First-principles data

* monoclinic hafnium oxide (space group P21/c), interstitial hydrogen, charge 0, spin 1/2, about C1 symmetry, nucleus: O with 4 Hf at 2.12 to 2.25 Å and 1 H at 2.20 Å, 2.2 Å from the atom with the most spin: r²SCAN on HSE06 geometries (remark: this charge is never the stable one; in a test radical the isotropic part was over 25% off the all-electron value) isotropic hyperfine interaction with the oxygen-17 nucleus -34.7 MHz, axial component of the ¹⁷O hyperfine tensor, (A∥ − A_iso)/2 -8.25 MHz
* α-quartz silica (space group P3221), boron–carbon complex (B_Si–C_O), charge -1, spin 1, about C1 symmetry, nucleus: O with 1 B at 1.47 Å and 1 Si at 1.58 Å, 2.53 Å from the atom with the most spin: hybrid DFT (HSE06) isotropic hyperfine interaction with the oxygen-17 nucleus -2.68 MHz, axial component of the ¹⁷O hyperfine tensor, (A∥ − A_iso)/2 -2.04 MHz, eQV_zz/h at the ¹⁷O nucleus -5.89 MHz, EFG asymmetry parameter η 0.26, Voronoi spin population of the atom 0.026 electrons, integrated s spin density inside the atomic PAW sphere 0.001 electrons